First-principles data

Within r2SCAN+rVV10, the reaction B-N + H2O → B-OH + H-N of one molecule with one B-N bond in H-containing amorphous SiBCN (8 at.% H, simulated as Si<sub>28</sub>B<sub>24</sub>N<sub>54</sub>C<sub>8</sub>H<sub>10</sub>) (at one 1.51 Å bond picked as typical, with the attacked B bonded to 2 N and 1 C, and the leaving N to 1 B and 2 Si at angles of 124° and 140° to the bond, at the transition state) (remark: the glass is a bond-switching model) is found to have a Bader charge of the attacked B of 2.20 e, a Bader charge of the leaving N of -2.11 e, a Bader charge of the molecule's O of -1.38 e and a Bader charge of the transferred H of 0.59 e.
a single Ru adatom atop a coherently strained Ag monolayer on Ru(0001) was studied in transition-state theory on RPBE with r2SCAN+rVV10's prefactor (remark: not checked against measurements; the search for paths was incomplete; a saddle lies slightly off the traced path; the added element's arrangement is assumed; the prefactor is assumed, and may be tenfold off), where its rate per path of exchange with a surface atom (25 °C) equals 550000 s⁻¹, its rate per path of exchange with a surface atom (100 °C) equals 1.1e+07 s⁻¹, its rate per path of exchange with a surface atom (250 °C) equals 3.3e+08 s⁻¹ and its rate per path of exchange with a surface atom (400 °C) equals 2.1e+09 s⁻¹.